Q: What does rev-vdW-DF2 give for Al2B2N3P in No. 25 (at p = 1 GPa)?
A: The conduction-band effective mass is 0.45 m₀.

Task: estimate the DFT (PBEsol) result for LaNbO4 in No. 115 (at p = 12 GPa) (remark: doubtful).
Answer: conduction-band effective mass 0.77 m₀

Task: estimate the LAK result for K4AgAuBi2 in No. 12 ((100) biaxial strain, ε = -1%).
Answer: conduction-band effective mass 0.24 m₀

Q: What does DFT (PBEsol) give for ScYAl2N4 in No. 6?
A: The conduction-band effective mass is 0.28 m₀.

Task: estimate the DFT (PBEsol) result for RbLaSn2O6 in I-42m.
Answer: conduction-band effective mass 0.33 m₀

Task: estimate the r2SCAN+rVV10 result for ordered Ga0.6Al0.4N in No. 160.
Answer: conduction-band effective mass 0.23 m₀

Q: What does WC give for PbZnSSe in R3m?
A: The conduction-band effective mass is 0.46 m₀.

Task: estimate the DFT (PBE) result for ordered Ba0.75Ca0.25Cl2 in No. 221.
Answer: conduction-band effective mass 0.59 m₀

Q: What does GLLB-SC give for ScGa2BP4 in Pm (remark: doubtful)?
A: The conduction-band effective mass is 0.51 m₀.

Q: What does DFT (PBE) give for Hf2IrAgSn2 in No. 160 (+0.8% uniaxial strain parallel to [1-100]) (remark: doubtful)?
A: The conduction-band effective mass is 0.43 m₀.

Q: What does LDA+U give for NaTaN2 in R-3m?
A: The conduction-band effective mass is 0.34 m₀.

Q: What does DFT (r2SCAN) give for Mo4SeTe7 in P3m1 (+1.5% biaxial strain in the (0001) plane, other dimensions held) (remark: doubtful)?
A: The conduction-band effective mass is 0.76 m₀.

Task: estimate the TPSS result for Al5BN6 in No. 146.
Answer: conduction-band effective mass 0.35 m₀

Task: estimate the r2SCAN+D3(BJ) result for LiBiO2 in No. 187 (remark: doubtful).
Answer: conduction-band effective mass 1.86 m₀

Q: What does DFT (PBE) give for KAgGeF6 in No. 216?
A: The conduction-band effective mass is 0.51 m₀.

Q: What does DFT (r2SCAN) give for ordered Mg0.375Zn0.625Te in No. 6?
A: The conduction-band effective mass is 0.16 m₀.

Task: estimate the DFT (PBE) result for TiSiO4 in No. 65.
Answer: conduction-band effective mass 0.84 m₀

Task: estimate the DFT (PBEsol) result for berlinite (AlPO4) in No. 152 (+3% uniaxial strain parallel to [11-20]).
Answer: conduction-band effective mass 0.52 m₀

Task: estimate the DFT (LDA) result for Sr3ZrTi2O9 in No. 164 (+1.5% uniaxial strain parallel to [0001]).
Answer: conduction-band effective mass 0.55 m₀

Q: What does DFT (PBE) give for NaCuO in I4/mmm?
A: The conduction-band effective mass is 0.64 m₀.

Task: estimate the DFT (PBE) result for YGa2AlO6 in No. 146.
Answer: conduction-band effective mass 0.34 m₀

Task: estimate the DFT (PBEsol) result for ordered Ga1.5Al0.5O3 in No. 8.
Answer: conduction-band effective mass 0.27 m₀

Task: estimate the DFT (PBEsol) result for GeTiO4 in No. 113.
Answer: conduction-band effective mass 1.34 m₀

Task: estimate the DFT (LDA) result for LaYSc2O6 in No. 164 (ε_biax = +3% in the (10-10) plane, all other strains zero).
Answer: conduction-band effective mass 0.98 m₀

Q: What does rev-vdW-DF2 give for famatinite Ga0.75Al0.25As (+1% uniaxial strain parallel to [100])?
A: The conduction-band effective mass is 0.04 m₀.

Task: estimate the BLYP result for YLuSi2O7 in C2/m.
Answer: conduction-band effective mass 0.51 m₀

Q: What does DFT (LDA) give for hexagonal BN (+3.6% shear deformation between [1-100] and [11-20])?
A: The conduction-band effective mass is 0.51 m₀.

Task: estimate the DFT (PBEsol) result for ordered In0.8Ga0.2P in No. 44 (ε = -3.6% along [001], all other strain components zero).
Answer: conduction-band effective mass 0.07 m₀

Q: What does DFT (LDA) give for ordered Ge0.2Si0.8C in No. 119 (-1.2% uniaxial strain parallel to [110])?
A: The conduction-band effective mass is 0.29 m₀.

Q: What does DFT (PBE) give for beta-Ge3N4 in No. 176 ((0001) biaxial strain, ε = -0.5%)?
A: The conduction-band effective mass is 0.23 m₀.

Q: What does DFT (PBE) give for ordered BaIn0.5Ga0.5O2F in No. 139?
A: The conduction-band effective mass is 0.27 m₀.

Task: estimate the DFT (PBEsol) result for ScIn2GaO6 in No. 146.
Answer: conduction-band effective mass 0.27 m₀